{"compound": "solid La(C11H20NO2)3 (C11H20NO2 has SMILES COCCN=C(C)C=C([O-])C(C)(C)C)", "system": "molecular crystal, space group P21/c, 4 formula units per primitive cell, hypothetical packing copied from the Gd analogue", "method": "rev-vdW-DF2", "remark": "this method missed its lab check on differences between like compounds; this functional's sublimation energies depend on the pseudopotentials", "static energy of sublimation ΔE_sub, phonons and molecular vibrations excluded [kJ/mol]": 170.4, "Δ_subH at 298 K (approximated by static Δ_subE − 2RT) [kJ/mol]": 165.4, "negative of the intermolecular lattice energy [kJ/mol]": 192.1, "ΔE_relax (isolated molecule, crystal geometry → optimized geometry) [kJ/mol]": -21.7}
{"compound": "solid Os(C11H17)(C7H5F6) (C11H17 has SMILES CCc1c(C)c(C)[c-](C)c1C, C7H5F6 has SMILES C=C(C=C([CH2-])C(F)(F)F)C(F)(F)F)", "system": "molecular crystal, sp. gr. P21, primitive cell with 2 formula units, hypothetical packing borrowed from the Ru analogue", "method": "r²SCAN-D4//rev-vdW-DF2", "remark": "the same calculation in rev-vdW-DF2 missed its lab check on differences between like compounds", "static energy of sublimation ΔE_sub, phonons and molecular vibrations excluded [kJ/mol]": 99.8, "Δ_subH at 298 K (approximated by static Δ_subE − 2RT) [kJ/mol]": 94.9, "ΔE_disp (D4 part of the static sublimation energy) [kJ/mol]": 69.3}
{"compound": "solid Dy(C10H10F7O2)3(phen) (C10H10F7O2 has SMILES CC(C)(C)C(=O)C=C([O-])C(F)(F)C(F)(F)C(F)(F)F)", "system": "crystal of discrete molecules packed in P21/c, 4 f.u. in the primitive cell", "method": "r²SCAN-D4//rev-vdW-DF2", "remark": "the same calculation in rev-vdW-DF2 missed its lab check on differences between like compounds", "static energy of sublimation ΔE_sub, phonons and molecular vibrations excluded [kJ/mol]": 177.5, "Δ_subH at 298 K (approximated by static Δ_subE − 2RT) [kJ/mol]": 172.5, "ΔE_disp (D4 part of the static sublimation energy) [kJ/mol]": 124.9}
{"compound": "solid Cu(hfac)2(C5H6N2) (C5H6N2 has SMILES Cc1ccncn1)", "system": "crystal of discrete molecules packed in I41/a, 8 f.u. in the primitive cell", "method": "r²SCAN-D4//rev-vdW-DF2", "remark": "the same calculation in rev-vdW-DF2 missed its lab check on differences between like compounds", "static energy of sublimation ΔE_sub, phonons and molecular vibrations excluded [kJ/mol]": 146.8, "Δ_subH at 298 K (approximated by static Δ_subE − 2RT) [kJ/mol]": 141.8, "ΔE_disp (D4 part of the static sublimation energy) [kJ/mol]": 79.7}
{"compound": "solid TiZr(C5H11NO2)3(C3H7O)2 (C5H11NO2 has SMILES CN(CC[O-])CC[O-], C3H7O has SMILES CCC[O-])", "system": "molecular crystal, sp. gr. C2/c, Z_prim = 4, one ordered configuration of the disordered crystal", "method": "r²SCAN+rVV10//rev-vdW-DF2", "remark": "the same calculation in rev-vdW-DF2 missed its lab check on differences between like compounds", "static energy of sublimation ΔE_sub, phonons and molecular vibrations excluded [kJ/mol]": 186.7, "Δ_subH at 298 K (approximated by static Δ_subE − 2RT) [kJ/mol]": 181.8}
{"compound": "sublimation 1/2 Al2(C4H11OSi)2(CH2SiMe3)4(s) → AlC12H33OSi3(g) (C4H11OSi has SMILES C[Si](C)(C)C[O-], CH2SiMe3 has SMILES C[Si](C)(C)[CH2-])", "system": "P-1 molecular solid, 2 f.u. in each primitive cell, hypothetical packing borrowed from the analogous gallium compound", "method": "r²SCAN+rVV10//rev-vdW-DF2", "remark": "the same calculation in rev-vdW-DF2 missed its lab check on differences between like compounds", "static energy of sublimation ΔE_sub, phonons and molecular vibrations excluded [kJ/mol]": 211.1, "latent heat of sublimation at 298 K [kJ/mol]": 205.6}
{"compound": "solid form of Ru(C3H9O3P)4H2 containing the C3H9O3P moiety (SMILES COP(OC)OC)", "system": "crystal of discrete molecules packed in P-1, 6 f.u. in the primitive cell", "method": "r²SCAN+rVV10//rev-vdW-DF2", "remark": "the same calculation in rev-vdW-DF2 missed its lab check on differences between like compounds", "static energy of sublimation ΔE_sub, phonons and molecular vibrations excluded [kJ/mol]": 164.9, "Δ_subH at 298 K (approximated by static Δ_subE − 2RT) [kJ/mol]": 159.9}
{"compound": "solid Ti(C13H21)(C7H7) (C13H21 has SMILES CC(C)(C)c1cc[c-](C(C)(C)C)c1, C7H7 has SMILES C1=CC=C[CH-]C=C1)", "system": "P21/c molecular solid, 4 f.u. in each primitive cell, hypothetical packing borrowed from the analogous zirconium compound", "method": "rev-vdW-DF2", "remark": "this method missed its lab check on differences between like compounds; this functional's sublimation energies depend on the pseudopotentials", "static energy of sublimation ΔE_sub, phonons and molecular vibrations excluded [kJ/mol]": 123.6, "Δ_subH at 298 K (approximated by static Δ_subE − 2RT) [kJ/mol]": 118.7, "negative of the intermolecular lattice energy [kJ/mol]": 125.5, "ΔE_relax (isolated molecule, crystal geometry → optimized geometry) [kJ/mol]": -1.9}
{"compound": "sublimation Au3(C5HF6N2)3(s) → Au3(C5HF6N2)3(g) (C5HF6N2 has SMILES FC(F)(F)c1cc(C(F)(F)F)[n-]n1)", "system": "crystal of discrete molecules packed in P-1, 2 f.u. in the primitive cell", "method": "r²SCAN+rVV10//rev-vdW-DF2", "remark": "the same calculation in rev-vdW-DF2 missed its lab check on differences between like compounds", "static energy of sublimation ΔE_sub, phonons and molecular vibrations excluded [kJ/mol]": 204.7, "Δ_subH at 298 K (approximated by static Δ_subE − 2RT) [kJ/mol]": 199.7}
{"compound": "solid Er(C9H15O2)3(bipy) (C9H15O2 has SMILES CC(C)C(=O)C=C([O-])C(C)C)", "system": "crystal of discrete molecules packed in P-1, 4 f.u. in the primitive cell", "method": "PBE0-D4//rev-vdW-DF2", "remark": "the same calculation in rev-vdW-DF2 missed its lab check on differences between like compounds", "static energy of sublimation ΔE_sub, phonons and molecular vibrations excluded [kJ/mol]": 163.0, "Δ_subH at 298 K (approximated by static Δ_subE − 2RT) [kJ/mol]": 158.0, "ΔE_disp (D4 part of the static sublimation energy) [kJ/mol]": 199.1}
{"compound": "solid C18H45B3N6 (SMILES CC(C)N(B1NB(N(C(C)C)C(C)C)NB(N(C(C)C)C(C)C)N1)C(C)C)", "system": "Cc molecular solid, Z(prim) = 2", "method": "r²SCAN-D4//rev-vdW-DF2", "remark": "the same calculation in rev-vdW-DF2 missed its lab check on differences between like compounds", "static energy of sublimation ΔE_sub, phonons and molecular vibrations excluded [kJ/mol]": 119.9, "latent heat of sublimation at 298 K [kJ/mol]": 117.7, "ΔE_disp (D4 part of the static sublimation energy) [kJ/mol]": 87.7}
{"compound": "solid Os(C9H12)(acac)2 (C9H12 has SMILES C1=CC2CC=CC(C1)C2)", "system": "P-1 molecular solid, 2 f.u. in each primitive cell, hypothetical packing borrowed from the analogous ruthenium compound", "method": "rev-vdW-DF2", "remark": "this method missed its lab check on differences between like compounds; this functional's sublimation energies depend on the pseudopotentials", "static energy of sublimation ΔE_sub, phonons and molecular vibrations excluded [kJ/mol]": 138.3, "latent heat of sublimation at 298 K [kJ/mol]": 133.1, "negative of the intermolecular lattice energy [kJ/mol]": 143.1, "ΔE_relax (isolated molecule, crystal geometry → optimized geometry) [kJ/mol]": -4.8}
{"compound": "sublimation 1/2 Zr2(C6H15NSi)2(NMe2)4(s) → ZrC10H27N3Si(g) (C6H15NSi has SMILES CC[Si]([N-2])(CC)CC)", "system": "P21/c molecular solid, 2 f.u. in each primitive cell, hypothetical packing borrowed from the analogous titanium compound", "method": "r²SCAN+rVV10//rev-vdW-DF2", "remark": "the same calculation in rev-vdW-DF2 missed its lab check on differences between like compounds", "static energy of sublimation ΔE_sub, phonons and molecular vibrations excluded [kJ/mol]": 325.9, "latent heat of sublimation at 298 K [kJ/mol]": 323.5}
{"compound": "sublimation 1/2 Ti2(C8H13O3)2(OiPr)6(s) → TiC17H34O6(g) (C8H13O3 has SMILES CC([O-])=CC(=O)OC(C)(C)C)", "system": "P-1 molecular solid, 2 f.u. in each primitive cell, hypothetical packing borrowed from the analogous zirconium compound", "method": "r²SCAN+rVV10//rev-vdW-DF2", "remark": "the same calculation in rev-vdW-DF2 missed its lab check on differences between like compounds", "static energy of sublimation ΔE_sub, phonons and molecular vibrations excluded [kJ/mol]": 147.7, "Δ_subH at 298 K (approximated by static Δ_subE − 2RT) [kJ/mol]": 142.7}
{"compound": "solid Cr(C9H14Si)2 (C9H14Si has SMILES C[Si](C)(C)c1ccccc1)", "system": "molecular crystal structure, sp. gr. P212121, primitive cell containing 4 f.u.", "method": "PBE0-D4//rev-vdW-DF2", "remark": "the same calculation in rev-vdW-DF2 missed its lab check on differences between like compounds", "static energy of sublimation ΔE_sub, phonons and molecular vibrations excluded [kJ/mol]": 107.8, "Δ_subH at 298 K (approximated by static Δ_subE − 2RT) [kJ/mol]": 102.9, "ΔE_disp (D4 part of the static sublimation energy) [kJ/mol]": 126.0}
{"compound": "solid Pd(C11H5F6N2)(acac) (C11H5F6N2 has SMILES FC(F)(F)c1cc(C(F)(F)F)c(-c2ccccn2)[n-]1)", "system": "molecular crystal, space group P-1, 2 formula units per primitive cell", "method": "r²SCAN-D4//rev-vdW-DF2", "remark": "the same calculation in rev-vdW-DF2 missed its lab check on differences between like compounds", "static energy of sublimation ΔE_sub, phonons and molecular vibrations excluded [kJ/mol]": 148.0, "latent heat of sublimation at 298 K [kJ/mol]": 143.1, "ΔE_disp (D4 part of the static sublimation energy) [kJ/mol]": 85.3}